Simulation summary

rev-vdW-DF2 predicts that SiBr4 adsorbed on Si-terminated ZrSi2(021) (axes c < a < b) has a ΔZPVE on adsorption of 0.01 eV, a Bader charge on the adsorbate (net) of -0.06 e, a Δφ on adsorption at 0.92 nm² per adsorbate of -0.39 eV and a top harmonic vibrational frequency of the adsorbed species of 470 1/cm.